Simulation summary

monoclinic Pd<sub>3</sub>Bi<sub>2</sub>Se<sub>2</sub> (C2/m, #12) by r2SCAN, from the Fermi surface → mean plasma frequency 3.46 eV
monoclinic Nb<sub>2</sub>MoAsTe<sub>3</sub> (P2<sub>1</sub>/m, #11) by r2SCAN+rVV10, from the Fermi surface → mean plasma frequency 1.87 eV
orthorhombic Zr<sub>2</sub>Ga<sub>3</sub> (Fdd2, #43) by r2SCAN, from the Fermi surface → mean plasma frequency 3.31 eV
tetragonal LaH<sub>4</sub> (I4/mmm, #139) by r2SCAN+rVV10, from the Fermi surface → mean plasma frequency 4.91 eV
orthorhombic Zr<sub>2</sub>PtN (Cmcm, #63) by r2SCAN, from the Fermi surface → mean plasma frequency 4.13 eV
CaMgPd (Pnma) by r2SCAN, from the Fermi surface → mean plasma frequency 4.50 eV
monoclinic ErCCl (C2/m, #12) by r2SCAN+rVV10, from the Fermi surface → mean plasma frequency 4.09 eV
Pr2Ru3Rh3B4 (P6/mmm) by r2SCAN+rVV10, from the Fermi surface → mean plasma frequency 3.63 eV
monoclinic La<sub>2</sub>CuTe<sub>4</sub> (P2<sub>1</sub>/m, #11) by r2SCAN+rVV10, from the Fermi surface → mean plasma frequency 3.07 eV
orthorhombic TaCoSi (Pnma, #62) by r2SCAN, from the Fermi surface → mean plasma frequency 1.48 eV
orthorhombic YPdGe<sub>2</sub> (Immm, #71) by r2SCAN, from the Fermi surface → mean plasma frequency 3.67 eV
ScTiIr (Pnma) by PBE, from the Fermi surface → mean plasma frequency 2.55 eV
ZrNiP (Pnma) by PBEsol, from the Fermi surface → mean plasma frequency 2.44 eV
Y5In3 (P63/mcm) by r2SCAN, from the Fermi surface → mean plasma frequency 1.64 eV
orthorhombic Pd<sub>2</sub>PtTl<sub>3</sub> (Cmmm, #65) by r2SCAN, from the Fermi surface → mean plasma frequency 5.14 eV
tetragonal Zr<sub>5</sub>NiSb<sub>9</sub> (P4/n, #85) by r2SCAN, from the Fermi surface → mean plasma frequency 2.79 eV
trigonal Ba<sub>2</sub>Ni<sub>3</sub> (P-3m1, #164) by r2SCAN, from the Fermi surface → mean plasma frequency 2.70 eV
Ba6AuInN2 (P-6m2) by r2SCAN, from the Fermi surface → mean plasma frequency 2.14 eV
CaY3ScSi3 (P-31m) by PBEsol, from the Fermi surface → mean plasma frequency 1.26 eV
orthorhombic TaSn<sub>2</sub> (Fddd, #70) by r2SCAN, from the Fermi surface → mean plasma frequency 3.52 eV
rhombohedral La<sub>2</sub>ThB<sub>6</sub>C<sub>3</sub> (R-3m, #166) by r2SCAN+rVV10, from the Fermi surface → mean plasma frequency 4.00 eV
Mn3GaH (P4mm) by r2SCAN, from the Fermi surface → mean plasma frequency 2.24 eV
hexagonal HfRuSi (P-62m, #189) by r2SCAN+rVV10, from the Fermi surface → mean plasma frequency 4.17 eV
monoclinic Y<sub>4</sub>C<sub>4</sub>I<sub>3</sub> (C2/m, #12) by r2SCAN+rVV10, from the Fermi surface → mean plasma frequency 2.87 eV